Within HISS, Ba2ScBiN6 [P4/mmm] (+2.4% uniaxial strain along [110], other dimensions held) is found to have a calculated energy gap of 0.00 eV.
Within HSE06 hybrid DFT, UAs2 [P4/nmm] is found to have a calculated energy gap of 0.00 eV. In the lab, it shows a band gap of 0 eV (a metal, no gap).
Within HSE06 hybrid DFT, UPd2Ga3 [P6/mmm] (remark: not the ground state) is found to have a calculated energy gap of 0.00 eV.
Within DFT (PBEsol), Au4Cu4Ge [I4/mmm] is found to have a calculated energy gap of 0.00 eV.